{"compound": "TiRu3O8", "space_group": "P21/c, #14", "method": "DFT (r2SCAN)", "largest atomic moment [μB]": 0.94, "magnetisation [T]": 0.00}
{"compound": "La5Ni4C4", "space_group": "I-4m2, #119", "method": "DFT (r2SCAN)", "largest atomic moment [μB]": 0.12, "magnetisation [T]": 0.00, "size of the spin polarisation at Fermi level [%]": 0.00, "lead of parallel spins over the best other order [meV per magnetic atom]": -14}
{"compound": "Mn2Fe2Al2Si5", "space_group": "P-4c2, #116", "method": "DFT (r2SCAN)", "largest atomic moment [μB]": 0.96, "magnetisation [T]": 0.00}
{"compound": "Ba3Yb2Co2N4", "space_group": "Pccn, #56", "method": "DFT (r2SCAN)", "largest atomic moment [μB]": 1.56, "magnetisation [T]": 0.00, "size of the spin polarisation at Fermi level [%]": 0.00, "lead of parallel spins over the best other order [meV per magnetic atom]": -16}